Simulation summary

CsCl-type AlRu
functional: DFT-PBEsol
mass density: 8.07 g/cm^3
DOS at E_F: 0.79 per eV per atom
experiment: density = 7.87 g/cm³ (CsCl type (B2), theoretical density)

CaK4O4Zn [I222, #23]
functional: DFT-r2SCAN
mass density: 2.98 g/cm^3
energy above the lowest-energy combination of other phases: 68 meV per atom
E_coh per atom: 3.52 eV per atom

Li2S3Ti [C2/c, #15]
functional: r2SCAN+rVV10
mass density: 2.74 g/cm^3
energy above the lowest-energy combination of other phases: 34 meV per atom
E_coh per atom: 4.43 eV per atom

SbSn [P-3m1, #164]
functional: vdW-DF-cx
mass density: 6.07 g/cm^3
energy above the lowest-energy combination of other phases: 76 meV per atom
DOS at E_F: 0.17 per eV per atom
experiment: SbSn (phase not stated): density = 6.94 g/cm³